Simulation summary

Task: estimate the hybrid DFT (HSE06) result for interstitial Ti (Ti$_\text{i}$) in wurtzite gallium(III) nitride (space group P6$_{3}$mc) (charge +3, spin 1/2, about Cs symmetry, nucleus: Ga with 4 N at 1.93 to 2.10 Å, 6.31 Å from the atom with the most spin) (remark: rough, as it's sensitive to the k-mesh; the isotropic part lacks core polarization).
Answer: ⁶⁹Ga A-tensor eigenvalue of least magnitude 4.18 MHz, gallium-69 hyperfine parameter along the principal axis of second-strongest coupling 4.18 MHz and gallium-69 hyperfine parameter along the principal axis of strongest coupling 5.55 MHz